Calculated properties

We ran r2SCAN+rVV10 on the etch step (*Si)GeH2(OH) + HCl(g) → *SiH + GeH2Cl(OH)(g) (HCl breaking the last Ge-Si back bond) on Si(111):H (1 H per top Si) (supercell cross-section 1.15 nm²) and found that its change in the slab's outward dipole per simulation cell on going from the unreacted surface to the saddle point is -0.01 e Å, its Hirshfeld partial charge on the reacting silicon in the transition state is 0.06 e, its Hirshfeld partial charge on the reacting germanium in the transition state is 0.40 e, its Hirshfeld partial charge on the reacting chlorine in the transition state is -0.24 e, its Hirshfeld partial charge on the reacting hydrogen in the transition state is -0.04 e and its dipole moment change Δμ_z per cell (z pointing out of the surface, after minus before the step, any volatile product removed) is 0.17 e Å.